Calculated properties

The (11-20) surface plane of CrO<sub>6</sub>OsTl [No. 149] (thickness t = 10.2 Å) was studied in EV93, where its largest spin moment on one atom equals 2.089 μB.